DFT results

Task: estimate the HSE06 hybrid DFT result for Ba_B in c-boron arsenide.
Answer: distance from the Ba atom to its nearest neighbour, As (charge +1) 2.57 Å, displacement of the Ba atom from the lattice site (charge +1) 0.94 Å, distance from the Ba atom to its nearest neighbour, As (charge 0) 2.62 Å, displacement of the Ba atom from the lattice site (charge 0) 0.93 Å, distance from the Ba atom to its nearest neighbour, As (charge -1) 2.68 Å and displacement of the Ba atom from the lattice site (charge -1) 0.92 Å